{"formula": "DyScRhAg", "sg": "F-43m", "xc": "r2SCAN", "intrinsic resistivity at 300 K [μΩ·cm]": 16.1}
{"formula": "GaGe2Si2As", "sg": "P2_12_12_1", "case": "(1 0 1)-oriented surface", "xc": "r2SCAN", "surface energy γ [J/m2]": 1.00}